First-principles data

When MgB2N2 [#166] is calculated with r²SCAN, the formation energy from the elements is -0.7 eV atom⁻¹.

We ran HSEsol on the lead chromium selenide Pb26CrSe27 [#139] and found that its formation energy from the elements is -0.6 eV atom⁻¹.

When La3SiBr2 [I4/mmm] is calculated with r²SCAN+rVV10, the formation energy from the elements is -1.4 eV atom⁻¹.

We ran r²SCAN+U on Gd3Cu2Al3O12 [Ia-3d] and found that its formation energy from the elements is -2.8 eV atom⁻¹.

When Sn4B2O11 [P2/c] is calculated with r²SCAN, the formation energy from the elements is -2.0 eV atom⁻¹.

We ran r²SCAN on MgPt2O4(OH)F [P63/m] and found that its formation energy from the elements is -1.4 eV atom⁻¹.

When CuZn7Ge7TaO24 [#1] is calculated with r²SCANh, the formation energy from the elements is -1.7 eV atom⁻¹.

We ran r²SCAN on the manganese gallium oxide Mn2GaO6 [#58] and found that its formation energy from the elements is -1.8 eV atom⁻¹.

When Li7Be4Mo9Si14N36 [#8] is calculated with r²SCAN+rVV10, the formation energy from the elements is -1.2 eV atom⁻¹.

When the scandium copper antimonide ScCuSb [#160] is calculated with r²SCAN, the formation energy from the elements is -0.7 eV atom⁻¹.

When SiTe2 [#14] is calculated with r²SCAN+rVV10, the formation energy from the elements is -0.1 eV atom⁻¹.

When Ti3O2N2 [#166] is calculated with r²SCAN, the formation energy from the elements is -2.4 eV atom⁻¹.

We ran r²SCAN on Ir2SnB [P-62m] and found that its formation energy from the elements is -0.2 eV atom⁻¹.

When DyZnAsO [R-3m] is calculated with r²SCANh, the formation energy from the elements is -2.1 eV atom⁻¹.

When the sodium scandium indium selenide Na2ScInSe4 [#10] is calculated with r²SCAN, the formation energy from the elements is -1.4 eV atom⁻¹.

When the yttrium oxide Y3O2 [#164] is calculated with r²SCAN, the formation energy from the elements is -2.4 eV atom⁻¹.

When TlCuMg17Cd5S24 [#1] is calculated with r²SCANh, the formation energy from the elements is -1.4 eV atom⁻¹.

We ran r²SCAN on Hf9GeTe17 [#156] and found that its formation energy from the elements is -0.9 eV atom⁻¹.

When Na2TeO2F4 [#136] is calculated with r²SCAN+rVV10, the formation energy from the elements is -2.2 eV atom⁻¹.

When the sodium osmium oxide NaOsO3 [#11] is calculated with r²SCAN, the formation energy from the elements is -1.4 eV atom⁻¹.

When Mg4ON2 [Fd-3m] is calculated with r²SCAN+rVV10, the formation energy from the elements is -1.4 eV atom⁻¹.

When the Co-Cu-Al compound CoCu7Al6 [#166] is calculated with r²SCAN, the formation energy from the elements is -0.3 eV atom⁻¹.

We ran HSE on the yttrium manganese oxide Y2Mn2O7 [#227] and found that its formation energy from the elements is -2.7 eV atom⁻¹.

When the nickel iron oxide Ni13Fe2O16 [#12] is calculated with HSE, the formation energy from the elements is -1.5 eV atom⁻¹.

We ran r²SCAN on the terbium iron antimonide Tb6FeSb2 [#189] and found that its formation energy from the elements is -0.6 eV atom⁻¹.

When FeB (Pnma) is measured, the formation enthalpy is -71.13 kJ/mol (298 K). When the iron boride FeB [#63] is calculated with r²SCAN, the formation energy from the elements is -0.3 eV atom⁻¹.

When Pd2PtAs [I-4] is calculated with HSE, the formation energy from the elements is -0.4 eV atom⁻¹.

We ran r²SCAN+rVV10 on BiGaO3 [Pcca] and found that its formation energy from the elements is -1.7 eV atom⁻¹.

When the nickel iron oxide Ni12FeO13 [#87] is calculated with r²SCAN+U, the formation energy from the elements is -1.2 eV atom⁻¹.

When SrLa3Cr2Ru2O12 [#1] is calculated with r²SCANh, the formation energy from the elements is -2.7 eV atom⁻¹.

We ran HSE06+D3 on HgSiI2 [#51] and found that its formation energy from the elements is -0.1 eV atom⁻¹.

We ran r²SCAN+D4 on AlMo3Si2ON8H3 [P3m1] and found that its formation energy from the elements is -1.1 eV atom⁻¹.